Simulation summary

| Formula | Symmetry | System | Theory | Result |
|---|---|---|---|---|
| orthorhombic Mg$_3$SeS$_2$ | Immm | at 600 kelvin | DFT-r2SCAN | lattice component of thermal conductivity (κ$_l$) 3.0 W m-1 K-1; lattice thermal conductivity κ$_{pure}$ of isotopically pure material 3.0 W m-1 K-1; phonon thermal conductivity κ$_{ph}$ in grains of size 100 nm 2.1 W m-1 K-1; lattice thermal diffusivity 1.4 mm²/s; constant-volume volumetric heat capacity ρc_v 2.18 MJ/(m³ K); heat-capacity-weighted mean anharmonic linewidth relative to frequency (%) 5.9 |
| rhombohedral GaGeTe | R$\bar{3}$m | - | HSE06+SOC | intrinsic electrical conductivity divided by the relaxation time at 600 K 0.0028 ×10¹⁸ per Ω m s; intrinsic electrical conductivity divided by the relaxation time at 900 K 0.067 ×10¹⁸ per Ω m s |
| monoclinic FeB$_4$O$_7$ | P2$_1$/m | - | r2SCAN+U and HSE06 | highest polar LO phonon frequency 1355 cm⁻¹ |
| AuIn2 | Fm-3m | - | PBEsol+SOC | transition temperature T$_c$ calculated with μ* set to 0.10 0.29 K; transition temperature T$_c$ calculated with μ* set to 0.16 0.00 K |